DFT results

r2SCAN+rVV10 run on Ba4As2Te (P-4) finished: crystal density = 5.35 g/cc, formation energy ΔE_cp relative to the most competing phases = -41 meV per atom, atomization energy per atom = 4.12 eV/atom
r2SCAN+rVV10 run on MoSe₄ (P1, No. 1) finished: crystal density = 5.34 g/cc, formation energy ΔE_cp relative to the most competing phases = 30 meV per atom, atomization energy per atom = 3.78 eV/atom
DFT (r2SCAN) run on Cr3ZnB (Cmcm) finished: crystal density = 6.28 g/cc, formation energy ΔE_cp relative to the most competing phases = 385 meV per atom, atomization energy per atom = 3.44 eV/atom, N(E_F) = 0.34 per eV per atom
DFT (r2SCAN) run on In6B (Cm) finished: crystal density = 6.47 g/cc, atomization energy per atom = 2.87 eV/atom, N(E_F) = 0.25 per eV per atom